We ran PBEsol on HSE06 geometries on Pt substituting for Ga in ZB GaAs (charge 0, spin 3/2, about Td symmetry, nucleus: As with 1 Pt at 2.44 Å and 3 Ga at 2.45 to 2.46 Å, 2.44 Å from the atom with the most spin, mean of 4 alike) (remark: the ground state is unsure; the isotropic part lacks core polarization; in a test radical the isotropic part was over 25% off the all-electron value) and found that its A_iso(⁷⁵As) is 51.6 MHz and its axial component T of the As-75 hyperfine tensor (A∥ = a_iso + 2T) is 17.6 MHz. When the As-Hf pair (As_{Si}–Hf_{Si}) in alpha-quartz SiO2 in P3221 (charge 0, spin 1/2, about C1 symmetry, nucleus: As with 4 O at 1.72 to 1.86 Å, part of the defect and with the most spin) is calculated with HSE06 hybrid DFT (remark: this charge is never the stable one; the isotropic part lacks core polarization; in a test radical the isotropic part was over 25% off the all-electron value), the A_iso(⁷⁵As) is 4028 MHz and the axial component T of the As-75 hyperfine tensor (A∥ = a_iso + 2T) is 105 MHz.